Simulation summary

At the rSCAN level, InNiSb$_2$ (P$\bar{4}$m2, #115) shows a density of electronic states g(E) within roughly 0.2 eV on either side of the Fermi level of 0.425 states/eV per atom and a ⟨v$_F$⟩ of 5.513 10⁵ m/s.
At the PBE level, Ca$_2$CdSnS$_4$ (P4/mmm, #123) shows a density of electronic states g(E) within roughly 0.2 eV on either side of the Fermi level of 0.085 states/eV per atom.
At the PBEsol+SOC level, RuNiAl2 (P4/mmm) (+1.6% biaxial strain in the (001) plane) shows a density of electronic states g(E) within roughly 0.2 eV on either side of the Fermi level of 0.350 states/eV per atom and a ⟨v$_F$⟩ of 5.236 10⁵ m/s.
At the LDA level, PdNi7 (Pmmm) (+1.5% biaxial strain in the (001) plane) shows a density of electronic states g(E) within roughly 0.2 eV on either side of the Fermi level of 1.813 states/eV per atom, a degree of spin polarisation around E$_F$ of -78.93 % and a largest local spin magnetic moment μ$_{spin}$ of 0.684 μB.
According to PBEsol, hexagonal close-packed palladium has a density of electronic states g(E) within roughly 0.2 eV on either side of the Fermi level of 2.347 states/eV per atom and a ⟨v$_F$⟩ of 2.501 10⁵ m/s.
At the PBEsol level, CoNi$_2$Ge$_6$ (I4/mmm, #139) (on the lattice of CoNi2Si6) shows a density of electronic states g(E) within roughly 0.2 eV on either side of the Fermi level of 0.217 states/eV per atom.
According to revTPSS, ZrNbO$_4$ (P$\bar{4}$m2, #115) (remark: doubtful: the average over energy may be far from the value at the Fermi level itself, and can even change the other way) has a density of electronic states g(E) within roughly 0.2 eV on either side of the Fermi level of 0.633 states/eV per atom.
At the LDA level, dhcp La (P63/mmc) (started as P63/mmc) shows a density of electronic states g(E) within roughly 0.2 eV on either side of the Fermi level of 1.418 states/eV per atom, an isotropic shear modulus μ (Hill approximation) of 16.34 GPa, a VRH-averaged elastic modulus E of 41.53 GPa, a c$_{11}$ of 54.84 GPa, a c$_{12}$ of 23.40 GPa and a c$_{13}$ of 13.30 GPa. Measurements on La (P63/mmc) find a shear modulus of 15 GPa (α, hexagonal) and a Young's modulus of 37.9 GPa.
At the PBE level, NbMo$_3$C$_2$N$_2$ (P3m1, #156) shows a density of electronic states g(E) within roughly 0.2 eV on either side of the Fermi level of 0.285 states/eV per atom, an isotropic shear modulus μ (Hill approximation) of 219.7 GPa, a VRH-averaged elastic modulus E of 539.2 GPa, a c$_{11}$ of 576.1 GPa, a c$_{12}$ of 189.4 GPa and a c$_{13}$ of 177.2 GPa.
According to PBE, a two-dimensional (2D) nanosheet of Sr$_2$CuO$_2$I$_2$ (-0.5% biaxial strain in its plane) (remark: doubtful) has a density of electronic states g(E) within roughly 0.2 eV on either side of the Fermi level of 0.136 states/eV per atom and a mean in-plane stress (σ$_{xx}$ + σ$_{yy}$)/2 (negative in compression) of -0.631 N/m.
At the PBE+D3(BJ) level, CuZnAs (F$\bar{4}$3m, #216) (+2% biaxial strain in the (001) plane) shows a density of electronic states g(E) within roughly 0.2 eV on either side of the Fermi level of 0.118 states/eV per atom.
According to PBE, WZr$_2$TiSi$_4$ (Pm, #6) has a density of electronic states g(E) within roughly 0.2 eV on either side of the Fermi level of 0.578 states/eV per atom.